First-principles data

compound, space group, system, experiment, theory, remark, result
HfSeN2S, I-4m2, -, -, GGA-PBE, -, mean density of states in a window of roughly ±0.2 eV centred on E_F 0.544 states/eV per atom
α-NaO2V, -, "+3% biaxial strain parallel to (001), zero out-of-plane strain", -, GGA-PBEsol, not the ground state, theoretical electronic band gap 0.00 eV
HfO4Zr, "P-4m2, No. 115", "biaxial ε_∥ = -0.8%, (001) plane", -, GGA-PBEsol, -, cell length a 3.541 Å; c-axis lattice parameter 5.172 Å; theoretical density 8.546 g cm⁻³; mean nearest-neighbour distance 2.059 Å; shortest Zr–X distance (X in the first shell) 2.065 Å; longest Zr–neighbour distance in the first coordination sphere 2.065 Å
Mg3Zn3S5Se, P3m1, -2.25% uniaxial strain along [11-20], -, r2SCAN meta-GGA, -, average transverse strain 0.675 %
2H-CuGaO2, -, -, CuGaO2 (R-3m): density 6.034 g/cm³ (X-ray), GGA-PBEsol, -, theoretical density 6.304 g cm⁻³; mean nearest-neighbour distance 1.879 Å; cell length a 2.967 Å; c-axis lattice parameter 11.42 Å; mean distance between the gallium site and the 6 closest atoms 1.990 Å
B4Re, "Immm, No. 71", "biaxial ε_∥ = +0.75%, (010) plane", -, MACE-MPA-0 (machine-learned potential), -, volume per atom 8.5 A^3/atom
GeBi2SeTe3, Imm2, -, -, DFT-LDA, -, volume per atom 31.4 A^3/atom
WMoN, I41md, "+2% uniaxial strain along [110], other dimensions held", -, GGA-PBEsol, -, mean nearest-neighbour distance 2.090 Å; shortest N–X distance (X in the first shell) 2.089 Å; longest N–neighbour distance in the first coordination sphere 2.143 Å
La2FeScO6, P4/mmm, at 5 GPa, -, GGA-PBEsol, -, cell length a 3.905 Å; c-axis lattice parameter 7.684 Å; theoretical density 6.727 g cm⁻³; mean nearest-neighbour distance 2.063 Å; shortest Fe–X distance (X in the first shell) 1.829 Å; longest Fe–neighbour distance in the first coordination sphere 1.952 Å
Ge3Se2SnTe2, "Pm, No. 6", -, -, DFT-LDA, -, theoretical electronic band gap 0.49 eV
gamma-O8P2Zn3, "P21/c, No. 14", -, -, DFT-LDA, -, harmonic mean of the directional hole effective masses 1.957 m0
Co3Ni2Si10, "C2/m, No. 12", "biaxial ε_∥ = -3%, (001) plane", -, PET-OMat-S (machine-learned potential), -, volume per atom 12.6 A^3/atom